Calculations on a free-standing (001) slab of polar orthorhombic (Pca21) HfO$_2$ with 8 cation layers (polar axis ∥ c, H$_2$O coverage of 2 per 26 Å² cell on each face, face signs from as-cut P) with HSE06 on r2SCAN+rVV10 geometries (remark: the same calculation in r2SCAN+rVV10 missed its lab check; the film left that phase as it relaxed, and what it became depends on the search; rough, as the bare film leaves this phase) yield a ΔE$_{ads}$ per H$_2$O vs. the bare slab (exothermic if negative) of -1.217 eV. With r2SCAN+rVV10, we obtain for a free-standing ZrO$_2$ slab (parent phase: non-polar orthorhombic Pbcn, orientation: (101), cation layers: 8) (indexed in a 5.0 × 5.6 × 5.2 Å basis, double-sided H$_2$O adsorption, 2 per side per 41 Å² cell) (remark: this method missed its lab check; the Pbcn crystal isn't quite a minimum; it may have no barrier to the lower form; rough, as the bare film leaves this phase; only metastable) a ΔE$_{ads}$ per H$_2$O vs. the bare slab (exothermic if negative) of -1.280 eV. Calculations on a free-standing (001) slab of polar orthorhombic (Pca21) Hf$_{0.5}$Zr$_{0.5}$O$_2$ with 6 cation layers (alternating hafnium and zirconium planes, polar c axis, 3 H$_2$O taken up for every 26 Å² of each face, faces designated by the polarization as cut) with LDA on r2SCAN+rVV10 geometries (remark: the same calculation in r2SCAN+rVV10 missed its lab check; the film left that phase as it relaxed, and what it became depends on the search; rough, as the bare film leaves this phase) yield a ΔE$_{ads}$ per H$_2$O vs. the bare slab (exothermic if negative) of -1.559 eV.